{"formula": "clean Si(111)-2×2 with adatoms", "case": "neutral Pb atom on Si's site, 1.54 nm² cell", "xc": "r²SCAN+rVV10", "mean length of the Pb atom's bonds to the host (in an adatom's place) [Å]": 2.85, "mean length of the Pb atom's bonds to the host (in the top atomic layer (a site that bears an adatom)) [Å]": 2.72, "average Pb–host bond length at a threefold site of the top atomic layer [Å]": 2.70, "d_mean of the Pb–host bonds, Pb in the 2nd atomic layer [Å]": 2.65, "average lead–host bond length (lead in the third atomic layer) [Å]": 2.62, "average bond length between a Pb atom in the sixth atomic layer and its host neighbors [Å]": 2.58}